Simulation summary

Task: estimate the scalar-relativistic PBE0 result for a pair of neutral Au and Hg atoms in vacuum (lowest-lying state found, measured from the free-atom dissociation limit) (remark: not checked against measurements).
Answer: interatomic potential at 1.6 Å 29.22 eV, interatomic potential at 1.8 Å 11.52 eV, interatomic potential at 2 Å 3.948 eV, interatomic potential at 2.2 Å 0.871 eV, interatomic potential at 2.4 Å -0.245 eV and interatomic potential at 2.6 Å -0.542 eV

Q: What does scalar-relativistic r²SCAN give for a pair of neutral V and W atoms in vacuum (lowest-lying state found, measured from the free-atom dissociation limit) (remark: not checked against measurements; r2SCAN's free V atom has a configuration that isn't the lowest in CCSD(T); lacks spin-orbit coupling, which matters here)?
A: The interatomic potential at 1.6 Å is 0.446 eV, the interatomic potential at 1.8 Å is -2.222 eV and the interatomic potential at 2 Å is -2.597 eV.

Q: What does scalar-relativistic r²SCAN give for a pair of neutral Ar and Ba atoms in vacuum (lowest-lying state found, measured from the free-atom dissociation limit) (remark: not checked against measurements)?
A: The interatomic potential at 2 Å is 6.600 eV, the interatomic potential at 2.2 Å is 3.348 eV, the interatomic potential at 2.4 Å is 1.674 eV, the interatomic potential at 2.6 Å is 0.843 eV, the interatomic potential at 2.8 Å is 0.447 eV and the interatomic potential at 3 Å is 0.265 eV.

Task: estimate the scalar-relativistic PBE0 result for a pair of neutral Ti and Pt atoms in vacuum (lowest-lying state found, measured from the free-atom dissociation limit) (remark: not checked against measurements).
Answer: interatomic potential at 0.3 Å 9612.1 eV, interatomic potential at 0.35 Å 6428.6 eV, interatomic potential at 0.4 Å 4399.4 eV, interatomic potential at 0.45 Å 3089.1 eV, interatomic potential at 0.5 Å 2229.0 eV and interatomic potential at 0.6 Å 1232.9 eV

Q: What does scalar-relativistic LDA give for a pair of neutral Ne and As atoms in vacuum (lowest-lying state found, measured from the free-atom dissociation limit) (remark: not checked against measurements)?
A: The interatomic potential at 1 Å is 49.75 eV, the interatomic potential at 1.1 Å is 30.57 eV, the interatomic potential at 1.2 Å is 19.27 eV, the interatomic potential at 1.3 Å is 12.48 eV, the interatomic potential at 1.4 Å is 8.332 eV and the interatomic potential at 1.5 Å is 5.741 eV.

Task: estimate the scalar-relativistic MP2 result for a pair of neutral V and In atoms in vacuum (lowest-lying state found, measured from the free-atom dissociation limit) (remark: not checked against measurements).
Answer: interatomic potential at 2.4 Å -0.621 eV

Task: estimate the scalar-relativistic r²SCAN result for an isolated system of two neutral chlorine atoms (lowest-lying state found, measured from the free-atom dissociation limit) (remark: not checked against measurements).
Answer: interatomic potential at 1.6 Å 0.477 eV, interatomic potential at 1.8 Å -2.069 eV and interatomic potential at 2 Å -2.580 eV

Task: estimate the scalar-relativistic ωB97M-V result for a pair of neutral Sc and Ag atoms in vacuum (lowest-lying state found, measured from the free-atom dissociation limit) (remark: not checked against measurements).
Answer: interatomic potential at 1.2 Å 53.14 eV, interatomic potential at 1.3 Å 34.96 eV, interatomic potential at 1.4 Å 22.99 eV, interatomic potential at 1.5 Å 15.10 eV, interatomic potential at 1.6 Å 9.880 eV and interatomic potential at 1.8 Å 4.075 eV